Calculations on BeHg3Te4 in I-42m with HSE06 yield a calculated maximum bandgap in the neighbourhood of the Fermi energy of 0.799 eV and a calculated occupied-unoccupied gap of 0.799 eV.

Calculations on Cs2ScTlI6 in R-3 with revPBE0 yield a calculated maximum bandgap in the neighbourhood of the Fermi energy of 4.196 eV and a calculated occupied-unoccupied gap of 4.196 eV.